DFT (r2SCAN) gives tetragonal ScRuPtSn [I$\bar{4}$m2] a shortest Ru–Sn distance of 2.81 Å, a shortest Sc–Pt distance of 2.81 Å and a shortest Sc–Ru distance of 2.81 Å.
r2SCAN+rVV10 gives tetragonal La$_{3}$AsP$_{2}$ [I4/mmm] a shortest La–P distance of 3.01 Å and a shortest La–As distance of 3.05 Å.
DFT (r2SCAN) predicts that monoclinic Ba$_{2}$In$_{2}$Sn$_{3}$ [C2/m] has a d$_{NN}$(Sn–Sn) of 2.96 Å, a shortest In–Sn distance of 3.03 Å and a shortest Ba–In distance of 3.57 Å.
DFT (r2SCAN) gives orthorhombic Rb$_{2}$AuBrF$_{8}$ [Immm] a shortest Br–F distance of 1.91 Å, a shortest Au–F distance of 1.93 Å and a shortest Rb–F distance of 2.79 Å.
DFT (r2SCAN) predicts that trigonal NaPtNpO$_{6}$ [P$\bar{3}$1c] has a shortest Pt–O distance of 2.01 Å, a shortest Np–O distance of 2.03 Å and a shortest Na–O distance of 2.38 Å.
r2SCAN+U gives K2CoCr4O14·2H2O [P-1] a shortest O–H distance of 0.97 Å, a shortest Cr–O distance of 1.59 Å, a shortest Co–O distance of 2.02 Å and a shortest K–O distance of 2.76 Å.
r2SCAN+rVV10 predicts that triclinic C$_{21}$H$_{14}$ClNO [P$\bar{1}$] has a shortest C–H distance of 1.08 Å, a shortest C–O distance of 1.22 Å, a d$_{NN}$(C–C) of 1.35 Å, a shortest C–N distance of 1.40 Å and a shortest C–Cl distance of 1.74 Å.
DFT (r2SCAN) predicts that triclinic NaEuP$_{3}$O$_{9}$ [P$\bar{1}$] has a shortest P–O distance of 1.48 Å, a shortest Na–O distance of 2.26 Å and a shortest Eu–O distance of 2.46 Å.
DFT (r2SCAN) predicts that tetragonal BaAl$_{2}$Si$_{2}$ [I4/mmm] has a shortest Al–Si distance of 2.62 Å and a shortest Ba–Si distance of 3.46 Å.
DFT (r2SCAN) gives tetragonal TaSi$_{2}$ [I4/mmm] a d$_{NN}$(Si–Si) of 2.67 Å and a shortest Ta–Si distance of 2.69 Å.
r2SCAN+rVV10 gives C12H6F2N2O4Zn [Fdd2] a shortest C–H distance of 1.08 Å, a shortest C–O distance of 1.25 Å, a shortest C–N distance of 1.33 Å, a shortest C–F distance of 1.34 Å, a d$_{NN}$(C–C) of 1.38 Å and a shortest Zn–O distance of 2.02 Å.
DFT (r2SCAN) predicts that orthorhombic SrP$_{5}$ [Pnma] has a d$_{NN}$(P–P) of 2.19 Å and a shortest Sr–P distance of 3.13 Å.
DFT (r2SCAN) gives hexagonal ScHf$_{2}$Zn$_{6}$ [P6/mmm] a d$_{NN}$(Zn–Zn) of 2.46 Å, a shortest Hf–Zn distance of 2.93 Å and a shortest Sc–Zn distance of 2.94 Å.
r2SCAN+rVV10 gives triclinic C$_{28}$H$_{32}$CdN$_{2}$O$_{4}$P$_{2}$S$_{4}$ [P$\bar{1}$] a shortest H–C distance of 1.08 Å, a shortest N–C distance of 1.33 Å, a shortest C–O distance of 1.35 Å, a d$_{NN}$(C–C) of 1.38 Å, a shortest P–O distance of 1.61 Å and a shortest P–S distance of 2.00 Å.
DFT (r2SCAN) predicts that Ce2NpHfN6 [P21/c] has a shortest Np–N distance of 2.09 Å, a shortest Hf–N distance of 2.16 Å and a shortest Ce–N distance of 2.27 Å.
DFT (r2SCAN) gives Sc2Ni2Au [P4/mbm] a d$_{NN}$(Ni–Ni) of 2.41 Å, a shortest Sc–Ni distance of 2.59 Å and a shortest Ni–Au distance of 2.74 Å.
DFT (r2SCAN) gives SrRh4P3 [P4/mmm] a shortest Rh–P distance of 2.32 Å and a shortest Sr–P distance of 3.25 Å.
DFT (r2SCAN) gives monoclinic Li$_{3}$AgZr$_{2}$S$_{6}$ [C2/m] a shortest Zr–S distance of 2.41 Å, a shortest Li–S distance of 2.57 Å and a shortest Ag–S distance of 2.72 Å.
DFT (r2SCAN) gives tetragonal NbMo$_{4}$Cr [P4/mmm] a shortest Mo–Cr distance of 2.68 Å, a d$_{NN}$(Mo–Mo) of 2.70 Å and a shortest Nb–Mo distance of 2.77 Å.
r2SCAN+rVV10 predicts that monoclinic TlLuGeS$_{3}$ [P2$_{1}$/m] has a shortest Ge–S distance of 2.34 Å, a shortest Lu–S distance of 2.64 Å and a shortest Tl–S distance of 3.10 Å.
r2SCAN+rVV10 gives hexagonal Nb$_{3}$VTe$_{8}$ [P$\bar{6}$m2] a shortest V–Te distance of 2.72 Å and a shortest Nb–Te distance of 2.80 Å.
r2SCAN+rVV10 predicts that Cs3NaU2Se6 [C2/m] has a shortest U–Se distance of 2.85 Å, a shortest Na–Se distance of 3.04 Å and a shortest Cs–Se distance of 3.48 Å.
DFT (r2SCAN) predicts that trigonal Rb$_{3}$ScNb$_{2}$O$_{8}$ [P$\bar{3}$m1] has a shortest Nb–O distance of 1.79 Å, a shortest Sc–O distance of 2.13 Å and a shortest Rb–O distance of 2.67 Å.
r2SCAN+rVV10 gives orthorhombic Cs$_{2}$PdTeS [Imm2] a shortest Pd–S distance of 2.44 Å, a shortest Pd–Te distance of 2.62 Å and a shortest Cs–S distance of 3.50 Å.